DFT results

Calculations on Tl2UTe2O8 (space group P-1) with HSE06 yield a calculated band gap of 3.3 eV.